Relaxed structures from a DFT study of interstitial B near the interface of HfO2/SiO2 on Si(001) (model 2)

They can include metastable forms and reference structures, such as a clean host or a free molecule. Learned potentials proposed many of the starting structures, and made any amorphous part.

A periodic cell (BH4Hf33O130Si122, charge +1), relaxed in r2SCAN:
290
Lattice="10.8885 0 0 0 10.8885 0 -0.2638 -0.329 39.0348" pbc="T T T"
O 7.877 8.023 0.193
O 2.669 8.122 0.274
O 2.599 2.604 0.381
Si 8.937 9.226 0.548
Si 7.279 1.689 0.643
Si 1.562 6.967 0.63
Si 8.911 3.489 0.73
Si 6.765 6.929 0.703
Si 1.514 1.459 0.802
Si 3.666 3.756 0.816
Si 3.779 9.239 0.758
Si 10.696 8.092 1.753
Si 5.397 2.58 1.865
Si 7.965 5.286 1.919
Si 10.703 2.584 1.982
Si 8.023 10.812 2.035
Si 2.545 5.366 2.074
Si 5.303 8.085 2.1
Si 2.622 10.766 2.08
Si 9.4 6.686 3.21
Si 4.044 1.254 3.331
Si 6.638 3.962 3.333
Si 1.156 9.381 3.284
Si 9.454 1.187 3.396
Si 1.147 3.99 3.357
Si 3.961 6.671 3.41
Si 6.644 9.483 3.407
Si 2.609 2.622 4.644
Si 8.057 8.049 4.636
Si 8.04 2.593 4.668
Si 5.308 5.295 4.735
Si 10.704 5.362 4.689
Si 2.547 8.047 4.671
Si 10.783 10.724 4.738
Si 5.3 10.801 4.776
Si 1.276 1.234 6.025
Si 9.377 3.964 6.041
Si 1.216 6.686 6.044
Si 6.696 6.684 6.023
Si 6.696 1.263 6.076
Si 3.939 3.952 6.076
Si 3.912 9.399 6.054
Si 9.398 9.377 6.066
Si 5.334 2.611 7.426
Si 10.78 2.595 7.365
Si 2.578 5.331 7.409
Si 8.031 5.325 7.402
Si 5.307 8.029 7.377
Si 10.768 8.03 7.42
Si 2.59 10.766 7.423
Si 8.04 10.761 7.41
Si 9.421 1.241 8.744
Si 6.675 9.376 8.744
Si 3.98 1.225 8.75
Si 1.233 3.951 8.752
Si 6.692 3.979 8.791
Si 3.953 6.683 8.772
Si 9.408 6.662 8.757
Si 1.231 9.397 8.782
Si 2.626 2.597 10.081
Si 8.104 2.628 10.125
Si 5.315 5.327 10.139
Si 10.747 5.293 10.113
Si 8.052 8.02 10.102
Si 5.328 10.74 10.093
Si 10.727 10.736 10.115
Si 2.605 8.05 10.151
Si 1.238 1.227 11.379
Si 6.734 1.208 11.39
Si 3.98 3.928 11.48
Si 1.201 6.655 11.458
Si 6.716 6.67 11.481
Si 3.991 9.417 11.506
Si 9.373 9.369 11.505
Si 9.446 3.975 11.566
Si 2.557 -0.081 12.773
Si 5.412 2.531 12.76
Si 0.001 2.565 12.827
Si 2.574 5.299 12.787
Si 5.422 8.075 12.836
Si 8.018 10.775 12.833
Si 8.017 5.321 12.924
Si 10.717 7.977 12.859
Si 4.021 6.651 14.036
Si 9.477 1.206 14.116
Si 3.945 1.287 14.098
Si 1.238 9.384 14.106
Si 6.698 3.837 14.245
Si 1.351 3.897 14.264
Si 9.323 6.711 14.349
Si 6.655 9.507 14.308
Si 4.939 4.942 15.318
Si 2.835 8.181 15.302
Si 3.381 3.153 15.441
Si 10.494 4.957 15.403
Si 8.348 2.668 15.535
Si 4.869 10.561 15.52
Si 10.629 10.563 15.452
Si 8.27 8.477 15.674
O 9.386 3.871 15.915
O 3.865 9.315 15.892
O 9.497 9.503 16.032
O 2.196 7.351 16.548
H 0.381 0.311 16.637
H 5.234 5.313 16.733
O 0.316 5.394 16.789
O 8.033 1.888 16.944
O 5.074 0.4 16.981
O 3.817 2.736 17.008
O 7.571 8.296 17.18
Si 1.215 6.502 17.471
Si 4.652 1.678 17.895
O 0.162 7.573 18.09
Si 7.599 1.435 18.433
O 2.112 5.636 18.517
O 7.615 10.68 18.515
O 6.079 2.029 18.63
Si 7.602 9.076 18.595
O 3.581 1.435 19.122
O 4.024 7.315 19.06
O 4.146 9.882 19.376
Si 10.445 7.919 19.521
O 6.38 8.531 19.55
O 8.88 8.479 19.464
O 8.628 1.988 19.564
Si 3.102 6.123 19.677
Si 4.789 8.486 19.856
Si 3.668 0.279 20.209
O 4.122 5.022 20.251
O 10.098 6.541 20.346
O 0.574 8.826 20.323
O 6.694 5.801 20.612
O 10.484 3.639 20.682
Si 9.664 2.229 20.806
O 10.741 0.972 20.88
O 2.093 6.603 20.871
O 2.288 -0.155 20.993
Si 5.415 5.044 21.227
Hf 8.222 6.857 21.275
O 4.657 0.653 21.418
O 4.28 8.34 21.41
O 5.673 3.521 21.676
Hf 2.025 8.478 21.674
Hf 0.105 5.217 21.796
Si 1.01 0.479 21.885
O 7.057 10.52 21.863
O 8.865 2.161 22.234
O 9.107 8.721 22.25
O 9.082 5.649 22.449
Si 5.678 0.208 22.547
O 6.807 7.918 22.498
Si 7.661 9.295 22.737
O 0.736 9.979 22.729
O 5.076 5.694 22.753
O 1.503 1.641 22.857
O 0.611 7.281 22.905
O 1.963 4.933 23.024
O 10.651 3.911 23.318
O 5.98 1.458 23.548
Hf 4.943 7.687 23.549
O 2.936 8.121 23.493
Hf 5.413 3.559 23.609
O 5.309 9.925 23.643
Hf 10.424 8.713 23.903
Hf 9.048 2.986 23.999
Hf 1.516 3.184 24.119
O 3.628 2.952 24.295
O 7.248 3.852 24.311
O 7.903 9.761 24.279
Hf 2.026 6.454 24.377
O 9.055 7.453 24.806
O 10.659 2.191 25.245
O 3.85 6.509 25.166
O 6.19 7.464 25.183
Hf 6.529 0.283 25.323
O 8.176 1.685 25.435
O 0.825 5.077 25.385
O -0.138 10.057 25.421
O 0.724 7.674 25.541
O 5.275 4.38 25.823
O 9.135 4.289 25.975
Hf 10.067 6.121 26.004
O 1.931 3.033 26.138
O 5.753 1.937 26.195
Hf 7.754 8.41 26.183
Hf 9.736 0.649 26.424
Hf 3.889 2.81 26.4
Hf 7.149 3.488 26.438
O 5.454 10.055 26.461
Hf 5.253 6.306 26.707
O 8.108 10.342 26.665
Hf 1.026 9.189 27.046
Hf 0.189 3.49 27.065
O 9.231 7.479 27.304
O 2.94 9.01 27.318
O 3.383 1.12 27.397
O 6.857 5.138 27.563
O 6.561 7.728 27.668
O -0.114 5.385 27.817
O 0.088 -0.133 27.938
O 9.746 2.117 27.859
O 3.83 3.723 28.228
O 3.934 6.409 28.233
Hf 4.448 10.308 28.2
O 7.24 2.689 28.408
O 1.126 2.624 28.616
O 0.844 7.919 28.58
O 6.533 10.258 29.024
Hf 10.061 6.863 29.182
Hf 3.022 2.116 29.254
Hf 2.784 7.962 29.38
O 4.713 1.021 29.494
Hf 7.173 4.467 29.538
O 4.676 8.643 29.538
O 2.654 10.136 29.526
Hf -0.197 1.32 29.648
Hf 6.601 8.166 29.641
Hf 6.701 1.214 29.731
O 8.991 5.195 29.767
O 8.802 8.34 29.831
Hf 4.155 5.058 29.905
O 6.091 6.153 29.947
O 8.689 0.685 30.211
O 5.531 3.439 30.268
O 2.725 6.245 30.532
O 1.749 1.375 30.67
O 2.892 3.597 30.723
O 0.026 10.416 30.812
O -0.181 6.426 31.025
O 10.594 2.79 31.156
Hf 9.06 9.905 31.236
O 1.99 8.395 31.305
O 7.739 3.692 31.447
Hf 2.083 10.357 31.45
O 7.149 8.95 31.534
Hf 9.746 4.614 31.641
O 6.251 1.148 31.76
O 4.947 5.1 32.129
O 3.922 -0.2 32.176
Hf 1.678 2.872 32.178
Hf 5.899 3.246 32.348
Hf 1.502 6.643 32.288
O 0.839 4.657 32.517
O 5.227 7.749 32.655
Si 5.389 0.102 32.767
Si 6.339 8.885 32.965
O 1.398 0.731 33.074
O 3.702 2.623 33.112
Si 4.661 6.317 33.206
O 8.948 10.312 33.186
O 8.987 5.316 33.315
O 3.091 6.409 33.438
O 0.454 7.726 33.571
O 5.276 1.145 34.037
B 4.012 1.7 34.087
O 6.419 3.67 34.154
O 7.381 8.551 34.171
O 1.153 2.752 34.423
O 5.506 6.093 34.549
Si 1.577 1.149 34.615
Si 8.555 9.63 34.621
Si 9.111 5.275 34.923
O 3.145 1.188 35.009
Si -0.016 7.758 35.104
Si 6.257 4.844 35.238
O 9.927 3.93 35.33
O 9.896 9.035 35.302
O 9.947 6.505 35.499
O 0.703 0.431 35.739
Si 0.575 3.676 35.689
O 7.719 5.286 35.725
O 1.481 4.981 35.818
O 7.868 10.541 35.781
O 1.281 7.632 36.092
O 5.336 4.405 36.473
Si 1.819 6.256 36.787
O 0.671 2.705 36.974
O 3.429 6.267 36.982
Si 0.165 1.162 37.108
O 9.455 1.145 37.163
Si 8.266 0.051 37.308
Si 4.559 5.268 37.596
O 7.028 0.74 38.112
O 8.874 9.677 38.145
O 1.014 5.99 38.178
O 0.781 0.459 38.407
H 9.026 3.553 38.381
O 5.655 6.11 38.426
O 3.83 4.146 38.467
H 4.139 9.504 38.581

A periodic cell (BH4Hf33O130Si122, charge +1), relaxed in r2SCAN:
290
Lattice="10.8885 0 0 0 10.8885 0 -0.2638 -0.329 39.0348" pbc="T T T"
O 7.874 7.937 0.199
O 2.69 8.033 0.229
O 2.597 2.521 0.394
Si 7.295 1.595 0.642
Si 1.584 6.871 0.567
Si 8.949 9.128 0.558
Si 8.915 3.405 0.729
Si 6.757 6.85 0.714
Si 3.782 9.157 0.742
Si 1.511 1.386 0.837
Si 3.691 3.651 0.817
Si 10.719 7.99 1.73
Si 5.412 2.479 1.876
Si 7.966 5.202 1.916
Si 10.704 2.518 2.001
Si 2.565 5.289 2.041
Si 8.04 10.726 2.04
Si 5.303 8.018 2.104
Si 2.627 10.677 2.083
Si 9.409 6.605 3.2
Si 4.05 1.165 3.338
Si 1.163 3.93 3.349
Si 6.642 3.881 3.335
Si 1.159 9.293 3.277
Si 9.456 1.114 3.405
Si 3.96 6.597 3.402
Si 6.649 9.412 3.41
Si 2.617 2.551 4.638
Si 8.067 7.976 4.629
Si 8.044 2.521 4.675
Si 5.311 5.224 4.728
Si 10.716 5.294 4.686
Si 2.55 7.971 4.671
Si 10.791 10.646 4.734
Si 5.309 10.726 4.787
Si 1.281 1.165 6.019
Si 9.385 3.898 6.04
Si 1.218 6.62 6.049
Si 6.701 6.615 6.016
Si 6.699 1.197 6.084
Si 3.943 3.885 6.074
Si 3.915 9.327 6.056
Si 9.401 9.308 6.064
Si 10.788 2.529 7.363
Si 5.338 2.55 7.43
Si 2.583 5.266 7.408
Si 8.038 5.262 7.399
Si 5.314 7.962 7.377
Si 10.772 7.968 7.423
Si 2.596 10.703 7.421
Si 8.046 10.697 7.412
Si 9.425 1.182 8.745
Si 6.678 9.315 8.745
Si 3.981 1.167 8.752
Si 1.236 3.89 8.752
Si 6.696 3.922 8.792
Si 3.957 6.623 8.773
Si 9.407 6.605 8.759
Si 1.233 9.341 8.783
Si 2.63 2.543 10.084
Si 8.109 2.574 10.125
Si 10.751 5.239 10.112
Si 5.321 5.274 10.142
Si 8.053 7.966 10.107
Si 5.332 10.685 10.093
Si 10.732 10.683 10.118
Si 2.609 7.996 10.151
Si 1.239 1.179 11.381
Si 6.736 1.157 11.39
Si 3.983 3.88 11.483
Si 1.201 6.606 11.457
Si 6.714 6.623 11.489
Si 9.374 9.32 11.509
Si 3.993 9.367 11.507
Si 9.447 3.928 11.566
Si 0.002 2.521 12.827
Si 5.418 2.483 12.761
Si 2.577 5.258 12.788
Si 5.419 8.032 12.847
Si 8.019 10.73 12.837
Si 2.562 10.761 12.772
Si 8.022 5.279 12.927
Si 10.72 7.931 12.862
Si 3.945 1.246 14.097
Si 9.477 1.167 14.118
Si 4.012 6.616 14.05
Si 1.239 9.345 14.105
Si 6.701 3.797 14.243
Si 1.348 3.86 14.261
Si 6.651 9.471 14.317
Si 9.32 6.677 14.357
Si 4.942 4.903 15.312
Si 2.827 8.151 15.321
Si 3.378 3.121 15.426
Si 10.499 4.926 15.406
Si 8.353 2.638 15.536
Si 4.865 10.531 15.532
Si 10.633 10.527 15.45
Si 8.267 8.45 15.688
O 9.393 3.838 15.916
O 3.863 9.284 15.906
O 9.502 9.469 16.036
H 0.39 0.275 16.632
O 2.168 7.352 16.577
H 5.234 5.264 16.731
O 0.324 5.365 16.79
O 8.038 1.867 16.948
O 5.067 0.378 16.992
O 3.817 2.715 16.994
O 7.565 8.293 17.197
Si 1.189 6.489 17.49
Si 4.652 1.669 17.893
O 0.111 7.536 18.11
Si 7.602 1.437 18.442
O 7.613 10.683 18.537
O 6.078 2.028 18.626
O 2.081 5.64 18.554
Si 7.584 9.078 18.61
O 3.576 1.463 19.124
O 3.96 7.363 19.075
O 4.128 9.916 19.398
Si 10.415 7.931 19.539
O 6.345 8.542 19.546
O 8.855 8.49 19.49
O 8.63 2.012 19.568
Si 3.069 6.155 19.703
Si 4.76 8.514 19.867
Si 3.654 0.319 20.222
O 4.118 5.082 20.272
O 0.564 8.844 20.313
O 10.077 6.574 20.406
O 10.482 3.706 20.661
O 6.707 5.823 20.664
Si 9.656 2.298 20.81
O 10.737 1.048 20.926
O 2.053 6.617 20.906
O 2.271 -0.112 21.002
Si 5.403 5.088 21.256
O 4.641 0.7 21.429
Hf 8.231 6.859 21.365
O 4.259 8.36 21.424
O 5.629 3.557 21.697
Hf 1.995 8.52 21.689
Hf 0.146 5.256 21.804
Si 1.012 0.535 21.914
O 7.046 10.559 21.859
O 8.84 2.271 22.23
O 9.1 8.752 22.275
Si 5.67 0.252 22.549
O 9.105 5.637 22.53
O 6.801 7.962 22.526
Si 7.655 9.345 22.746
O 0.719 10.022 22.728
O 5.066 5.741 22.779
O 1.538 1.667 22.902
O 0.593 7.339 22.94
O 2.003 4.994 23.077
O 10.723 3.908 23.269
O 5.981 1.506 23.547
O 2.919 8.187 23.51
Hf 5.385 3.604 23.63
Hf 4.926 7.746 23.559
O 5.299 9.97 23.641
Hf 10.412 8.79 23.941
Hf 9.056 3.13 23.977
Hf 1.546 3.231 24.15
O 3.638 2.94 24.34
O 7.223 3.938 24.304
O 7.906 9.847 24.278
Hf 2.005 6.526 24.409
O 9.021 7.573 24.86
O 3.843 6.573 25.175
O 6.186 7.52 25.198
Hf 6.56 0.373 25.307
O 10.693 2.316 25.265
O 8.203 1.786 25.381
O 0.758 5.182 25.382
O -0.092 10.175 25.411
O 0.708 7.779 25.583
O 5.262 4.415 25.86
O 9.128 4.391 25.963
Hf 10.031 6.234 26.04
O 5.786 1.98 26.234
O 1.957 3.213 26.18
Hf 7.681 8.529 26.244
Hf 9.759 0.759 26.4
Hf 7.159 3.56 26.419
O 5.547 10.055 26.439
Hf 3.881 2.802 26.465
Hf 5.264 6.344 26.684
O 8.129 10.465 26.664
Hf 0.195 3.604 27.084
Hf 1.061 9.33 27.052
O 3.327 1.058 27.265
O 9.176 7.604 27.346
O 2.976 8.993 27.358
O 6.9 5.238 27.527
O 6.491 7.801 27.726
O 9.743 2.22 27.841
O -0.128 5.503 27.842
O 0.054 -0.043 27.928
O 3.927 6.325 28.204
Hf 4.471 10.34 28.151
O 3.8 3.608 28.315
O 7.3 2.799 28.378
O 1.119 2.667 28.626
O 0.848 8.038 28.564
O 6.505 10.279 29.062
Hf 10.034 7.026 29.186
Hf 2.818 7.784 29.245
O 4.797 1.168 29.271
Hf 2.885 1.879 29.291
O 2.621 10.617 29.411
Hf 7.209 4.59 29.484
O 4.55 8.721 29.554
Hf 6.706 1.32 29.668
Hf 10.598 1.404 29.657
Hf 6.508 8.237 29.71
O 8.981 5.38 29.759
Hf 4.147 4.891 29.903
O 8.679 8.385 29.915
O 6.023 6.18 29.958
O 8.659 0.768 30.208
O 5.672 3.461 30.274
O 2.687 6.119 30.45
O -0.058 10.381 30.718
O 1.522 1.441 30.799
O 3.016 3.413 30.82
O -0.157 6.58 31.008
O 10.478 2.932 31.095
O 2.115 8.413 31.122
Hf 8.974 9.98 31.257
O 7.865 3.828 31.402
Hf 1.97 10.376 31.382
Hf 9.771 4.769 31.617
O 7.004 9.143 31.589
O 6.349 1.23 31.72
O 3.864 0.017 31.863
Hf 1.609 2.966 32.182
O 4.971 5.028 32.2
Hf 1.551 6.733 32.216
Hf 6.163 3.362 32.348
O 0.857 4.769 32.49
Si 5.158 0.512 32.626
O 5.323 7.669 32.695
Si 6.385 8.819 33.072
O 1.274 0.247 33.163
Si 4.68 6.27 33.246
O 8.983 10.308 33.214
O 9.015 5.389 33.323
O 4.791 1.948 33.39
O 3.111 6.437 33.384
O 0.547 7.797 33.532
O 5.724 10.225 33.568
B 3.416 2.112 33.718
O 7.542 8.413 34.129
O 6.672 3.734 34.179
O 0.801 2.536 34.335
Si 1.472 0.995 34.552
O 5.435 6.014 34.628
Si 8.633 9.562 34.629
O 3.065 1.321 34.781
Si 9.125 5.34 34.932
Si 0.1 7.756 35.076
Si 6.344 4.853 35.287
O 9.999 9.022 35.308
O 9.821 3.943 35.382
O 10.064 6.506 35.465
Si 0.46 3.551 35.642
O 1.453 4.813 35.735
O 7.744 5.487 35.746
O 0.808 0.298 35.826
O 7.877 10.404 35.795
O 1.405 7.513 36.029
O 5.485 4.3 36.519
Si 1.842 6.088 36.707
O 0.623 2.618 36.946
O 3.449 6.048 36.916
O 9.468 1.027 37.131
Si 0.181 1.06 37.125
Si 8.281 -0.06 37.313
Si 4.602 5.127 37.595
O 7.047 0.641 38.114
O 1.04 5.884 38.114
O 8.894 9.577 38.157
H 9.037 3.462 38.379
O 0.755 0.387 38.455
O 3.896 3.982 38.452
O 5.617 6.042 38.452
H 4.152 9.438 38.579

A periodic cell (BH4Hf33O130Si122, net moment 1 μB), relaxed in r2SCAN:
290
Lattice="10.8885 0 0 0 10.8885 0 -0.2638 -0.329 39.0348" pbc="T T T"
O 7.918 7.978 0.207
O 2.711 8.061 0.281
O 2.63 2.561 0.387
Si 7.336 1.626 0.643
Si 8.99 9.167 0.582
Si 8.951 3.434 0.743
Si 1.608 6.905 0.656
Si 6.807 6.884 0.724
Si 1.546 1.416 0.813
Si 3.813 9.184 0.775
Si 3.701 3.701 0.855
Si 10.741 8.031 1.779
Si 5.442 2.516 1.871
Si 8.002 5.234 1.93
Si 10.739 2.534 2.001
Si 2.581 5.312 2.109
Si 5.339 8.036 2.118
Si 2.651 10.717 2.088
Si 8.064 10.759 2.052
Si 9.432 6.634 3.23
Si 4.077 1.203 3.342
Si 6.67 3.91 3.342
Si 1.191 9.336 3.303
Si 9.486 1.142 3.416
Si 1.175 3.941 3.384
Si 3.996 6.628 3.434
Si 6.677 9.438 3.424
Si 8.09 8.003 4.649
Si 8.07 2.55 4.68
Si 2.643 2.574 4.655
Si 5.343 5.247 4.746
Si 10.732 5.315 4.71
Si 2.579 8.006 4.688
Si 10.815 10.678 4.754
Si 5.33 10.755 4.79
Si 1.307 1.193 6.038
Si 6.726 6.642 6.035
Si 6.723 1.223 6.088
Si 3.968 3.91 6.088
Si 9.401 3.921 6.059
Si 1.244 6.647 6.058
Si 9.425 9.334 6.079
Si 3.94 9.359 6.07
Si 5.361 2.572 7.434
Si 10.809 2.555 7.372
Si 2.606 5.291 7.414
Si 8.057 5.286 7.413
Si 5.334 7.987 7.384
Si 10.795 7.991 7.428
Si 2.618 10.727 7.433
Si 8.066 10.721 7.415
Si 9.445 1.205 8.748
Si 6.7 9.338 8.749
Si 4.004 1.191 8.759
Si 1.258 3.916 8.759
Si 6.715 3.943 8.8
Si 3.975 6.647 8.778
Si 9.431 6.627 8.765
Si 1.256 9.36 8.789
Si 2.651 2.566 10.079
Si 8.13 2.595 10.122
Si 5.334 5.291 10.138
Si 10.771 5.26 10.112
Si 2.629 8.018 10.148
Si 8.075 7.988 10.1
Si 5.351 10.704 10.091
Si 10.748 10.7 10.114
Si 1.256 1.2 11.371
Si 6.756 1.178 11.382
Si 3.997 3.898 11.482
Si 1.218 6.631 11.454
Si 6.733 6.642 11.477
Si 9.39 9.339 11.504
Si 4.009 9.388 11.504
Si 9.466 3.947 11.565
Si 5.432 2.5 12.744
Si 0.021 2.539 12.814
Si 2.591 5.273 12.772
Si 5.437 8.049 12.826
Si 10.732 7.951 12.848
Si 8.036 10.748 12.821
Si 2.574 10.779 12.758
Si 8.035 5.294 12.909
Si 4.032 6.629 14.026
Si 9.494 1.181 14.103
Si 3.959 1.262 14.081
Si 1.251 9.361 14.092
Si 6.715 3.811 14.225
Si 1.37 3.874 14.248
Si 9.334 6.688 14.337
Si 6.666 9.487 14.296
Si 4.956 4.916 15.293
Si 2.848 8.164 15.286
Si 3.393 3.137 15.404
Si 10.508 4.933 15.382
Si 10.641 10.537 15.436
Si 8.364 2.652 15.51
Si 4.878 10.54 15.504
Si 8.28 8.46 15.656
O 9.407 3.845 15.911
O 3.878 9.293 15.892
O 9.508 9.482 16.032
O 2.201 7.349 16.545
H 0.395 0.284 16.622
H 5.259 5.284 16.709
O 0.32 5.385 16.774
O 8.033 1.88 16.925
O 5.075 0.383 16.973
O 3.815 2.724 16.982
O 7.571 8.292 17.17
Si 1.209 6.501 17.451
Si 4.65 1.671 17.868
O 0.15 7.572 18.071
Si 7.595 1.441 18.411
O 2.092 5.649 18.524
O 7.616 10.685 18.511
O 6.074 2.028 18.612
Si 7.592 9.082 18.575
O 3.577 1.45 19.104
O 4.004 7.339 19.061
O 4.137 9.901 19.384
O 8.617 2.006 19.548
Si 10.435 7.932 19.498
O 6.37 8.545 19.54
O 8.866 8.484 19.458
Si 3.082 6.146 19.675
Si 4.78 8.504 19.854
Si 3.655 0.306 20.201
O 4.107 5.051 20.253
O 10.088 6.562 20.337
O 0.56 8.845 20.302
O 6.683 5.84 20.607
O 10.465 3.672 20.667
Si 9.645 2.261 20.789
O 10.726 1.008 20.873
O 2.074 6.628 20.873
O 2.27 -0.126 20.981
Si 5.406 5.076 21.218
Hf 8.211 6.901 21.262
O 4.628 0.689 21.421
O 4.271 8.356 21.41
O 5.671 3.554 21.665
Hf 2.001 8.508 21.664
Hf 0.09 5.251 21.781
Si 0.995 0.512 21.876
O 7.03 10.552 21.856
O 8.842 2.199 22.216
O 9.088 8.762 22.247
O 9.072 5.693 22.441
Si 5.654 0.242 22.544
O 6.792 7.951 22.498
O 5.064 5.723 22.746
Si 7.641 9.332 22.733
O 0.715 10.011 22.716
O 1.491 1.67 22.852
O 0.588 7.323 22.902
O 1.946 4.974 23.024
O 10.639 3.937 23.294
O 5.96 1.493 23.543
Hf 4.919 7.721 23.537
O 2.913 8.159 23.487
Hf 5.395 3.602 23.596
O 5.284 9.959 23.64
Hf 10.401 8.755 23.905
Hf 9.029 3.028 23.979
Hf 1.496 3.221 24.108
O 3.609 2.98 24.273
O 7.231 3.893 24.297
O 7.884 9.809 24.273
Hf 1.994 6.494 24.376
O 9.023 7.515 24.819
O 10.639 2.238 25.23
O 3.826 6.537 25.151
O 6.162 7.501 25.181
Hf 6.514 0.32 25.315
O 8.154 1.724 25.417
O 0.785 5.121 25.377
O -0.133 10.113 25.408
O 0.694 7.721 25.546
O 5.255 4.412 25.806
O 9.113 4.333 25.969
Hf 10.032 6.174 26.008
O 1.911 3.086 26.128
O 5.733 1.96 26.196
Hf 7.706 8.458 26.199
Hf 9.717 0.693 26.407
Hf 3.872 2.837 26.369
Hf 7.131 3.513 26.418
O 5.464 10.068 26.458
Hf 5.23 6.341 26.689
O 8.098 10.385 26.663
Hf 0.154 3.545 27.039
Hf 1.031 9.257 27.034
O 9.171 7.512 27.321
O 2.948 9.014 27.266
O 3.353 1.135 27.355
O 6.836 5.177 27.539
O 6.515 7.772 27.689
O 9.704 2.162 27.837
O -0.137 5.435 27.815
O 0.059 -0.081 27.927
O 3.812 3.745 28.195
O 3.9 6.43 28.208
Hf 4.424 10.334 28.181
O 7.207 2.714 28.4
O 0.811 7.963 28.541
O 1.075 2.666 28.592
O 6.496 10.306 29.043
Hf 2.966 2.144 29.2
Hf 10.033 6.922 29.177
Hf 2.757 7.97 29.338
O 2.581 10.149 29.438
O 4.661 1.058 29.478
Hf 7.162 4.521 29.491
O 4.63 8.676 29.529
Hf 10.638 1.36 29.627
Hf 6.559 8.225 29.667
Hf 6.639 1.273 29.752
O 8.974 5.247 29.75
Hf 4.134 5.075 29.865
O 6.07 6.193 29.936
O 8.755 8.374 29.88
O 8.63 0.755 30.245
O 5.529 3.475 30.226
O 2.722 6.272 30.511
O 1.71 1.401 30.631
O 2.852 3.628 30.662
O -0.027 10.461 30.783
O -0.184 6.455 31.008
O 10.57 2.829 31.14
O 1.927 8.412 31.255
Hf 9.013 9.963 31.261
O 7.734 3.763 31.427
Hf 2.051 10.371 31.381
Hf 9.749 4.66 31.62
O 7.072 9.073 31.577
O 6.163 1.265 31.821
O 3.945 10.585 31.961
Hf 1.664 2.898 32.139
O 4.919 5.122 32.099
Hf 5.927 3.345 32.297
Hf 1.508 6.662 32.267
O 0.841 4.68 32.498
O 5.348 7.664 32.718
Si 5.124 0.381 32.82
O 1.485 0.735 33.049
O 3.684 2.736 33.017
Si 6.484 8.737 33.072
Si 4.662 6.284 33.232
O 9.015 10.286 33.222
O 8.994 5.326 33.306
O 3.099 6.464 33.426
O 0.47 7.667 33.599
O 5.905 10.129 33.647
B 4.041 1.683 33.821
O 7.658 8.317 34.115
O 6.365 3.504 34.188
O 1.195 2.735 34.409
Si 1.702 1.156 34.591
O 5.466 5.938 34.57
Si 8.659 9.539 34.637
O 3.297 1.239 34.888
Si 9.126 5.261 34.913
Si 0.035 7.711 35.142
O 9.964 3.92 35.286
Si 6.251 4.707 35.26
O 10.028 9.043 35.342
O 9.933 6.497 35.525
O 0.898 0.405 35.743
Si 0.6 3.644 35.676
O 7.72 5.188 35.684
O 1.512 4.941 35.823
O 7.887 10.365 35.807
O 1.329 7.565 36.12
O 5.382 4.306 36.538
Si 1.871 6.192 36.815
O 9.53 1.02 37.044
O 0.676 2.67 36.957
O 3.482 6.198 36.985
Si 0.238 1.104 37.079
Si 8.335 -0.051 37.303
Si 4.606 5.21 37.633
O 7.12 0.679 38.106
O 1.066 5.92 38.201
O 8.959 9.614 38.179
O 0.813 0.428 38.409
H 9.071 3.479 38.388
O 5.704 6.07 38.436
O 3.857 4.119 38.517
H 4.172 9.448 38.595
